DFT results

Bi2MgO6Ti (R3, no. 146) by DFT-LDA → ΔH_f -2.46 eV atom⁻¹
CoNiRu2Si4 (Pm, no. 6) by DFT (PBEsol) (remark: doubtful: it includes the strain energy of another functional's geometry) → ΔH_f -0.59 eV atom⁻¹
ClNPt2 (P-4m2, no. 115) by DFT (PBEsol) → ΔH_f 0.29 eV atom⁻¹
Mg6ZnSe7 (R-3m) by SevenNet-0 (machine-learned potential) → ΔH_f -1.10 eV atom⁻¹
AgAu2Cu2In (I4mm, no. 107) by DFT (r2SCAN) → ΔH_f -0.02 eV atom⁻¹
ordered Hf0.5Zr0.5N (Fdd2, no. 43) by DFT (PBEsol) → ΔH_f -1.93 eV atom⁻¹
In4NP2Sb (R3m, no. 160) by DFT-LDA → ΔH_f 0.00 eV atom⁻¹
ordered Ta0.5Nb0.5Si (R-3m, no. 166) by PET-MAD-S 1.6 (machine-learned potential) → ΔH_f -0.17 eV atom⁻¹
Mn3O4 (F-43m, no. 216) by DFT (PBE) → ΔH_f -1.59 eV atom⁻¹; vs observed: Mn3O4 (I41/amd): formation enthalpy -1387 kJ/mol (298 K)
AlO3V (R32, no. 155) by DFT (PBE) (remark: doubtful: it includes the strain energy of another functional's geometry) → ΔH_f -2.59 eV atom⁻¹
Co2FeSn3 (Cmmm, no. 65) by DFT (r2SCAN) (remark: doubtful: it includes the strain energy of another functional's geometry) → ΔH_f 0.08 eV atom⁻¹
Te8WZr (P422, no. 89) by WC (remark: doubtful: it includes the strain energy of another functional's geometry) → ΔH_f -0.28 eV atom⁻¹
GeMnO6Sr2 (P-3m1, no. 164) by DFT (PBEsol) (remark: not the ground state) → ΔH_f -2.27 eV atom⁻¹
MgCd3Te4 (Cc) by PET-OMat-S (machine-learned potential) → ΔH_f -0.57 eV atom⁻¹
LaO7RbV2 (P4/mmm, no. 123) by PBE+U → ΔH_f -2.76 eV atom⁻¹
CaZnGeSb2 (P-6m2) by DFT (PBEsol) → ΔH_f -0.23 eV atom⁻¹